First-principles data

Lu2 O6 Te1 in No. 136 by r2SCAN+rVV10 -> density 8.18 g/cm³, energy above competing phases 49 meV/atom, cohesive energy 5.96 eV/atom
L12 TaCo₃, without spin polarization by r2SCAN -> density 12.73 g/cm³, cohesive energy 5.59 eV/atom, states at Fermi level 0.624 per eV per atom [experiment: TaCo3 (α, Cu3Au type, Pm-3m): density 12.25 g/cm³ (X-ray density, metastable phase, X-ray diffraction)]
BaAg2 in Fd-3m by PBE -> density 7.27 g/cm³, cohesive energy 2.49 eV/atom, states at Fermi level 0.33 per eV per atom
GeSiO4 in R3 by r2SCAN -> density 2.38 g/cm³, energy above competing phases 62 meV/atom, cohesive energy 5.68 eV/atom
avogadrite (KBF₄) by r2SCAN+rVV10 -> density 2.70 g/cm³, energy above competing phases -287 meV/atom, cohesive energy 5.08 eV/atom [experiment: density 2.55 g/cm³ (298 K)]
Mn2RuO6 in P42/mnm by r2SCAN -> density 5.85 g/cm³, energy above competing phases -5 meV/atom, cohesive energy 5.05 eV/atom
Au2 Ti1 Zn1 in No. 225 by r2SCAN -> density 12.99 g/cm³, energy above competing phases 10 meV/atom, cohesive energy 3.63 eV/atom, states at Fermi level 0.51 per eV per atom
K2CuBe3P3 in P63mc by r2SCAN+rVV10 -> density 2.68 g/cm³, energy above competing phases 57 meV/atom, cohesive energy 3.57 eV/atom